1. MgNb<sub>2</sub>S<sub>6</sub> (C2/m): DFT-PBEsol average distance from the Nb site to its 5 nearest neighbors 2.372 Å